Computed values

SiI(CH3)3* dissociation into SiI(CH3)2* and CH3* on Mo(110) | harmonic transition-state theory on rev-vdW-DF2 (remark: this method missed its lab check on barriers; the path may rise further; only an estimate, as no saddle converged; further bonds break past the saddle) | log10 of the forward rate coefficient in s⁻¹ at 200 °C 7.1 | log10 of the forward rate coefficient in s⁻¹ at 300 °C 8.2 | log10 of the forward rate coefficient in s⁻¹ at 400 °C 8.9 | log10 γ at 300 °C, γ = reaction probability per gas-surface collision 0.0
the reaction RuO(hfac)* → RuO* + hfac* on Ru(0001), hfac: hexafluoroacetylacetonate | harmonic transition-state theory on optB88-vdW//rev-vdW-DF2 (remark: the same calculation in rev-vdW-DF2 missed its lab check on barriers) | log10 of the forward rate coefficient in s⁻¹ at 200 °C 5.5 | log10 of the forward rate coefficient in s⁻¹ at 300 °C 6.8 | log10 of the forward rate coefficient in s⁻¹ at 400 °C 7.7 | log10 of the backward rate constant in site⁻¹ s⁻¹ at 300 °C and unit coverages 7.2